gaseous ZnEt(tBu), name: (tert-butyl)(ethyl)zinc | B2GP-PLYP-D3(BJ)//ωB97X-D3(BJ) (remark: not checked against measurements) | adiabatic ionization energy 7.55 eV
gaseous Zr(iPr)Cl2, name: dichloro(isopropyl)zirconium | ωB97M-V//ωB97X-D3(BJ) (remark: not checked against measurements) | adiabatic ionization energy 6.57 eV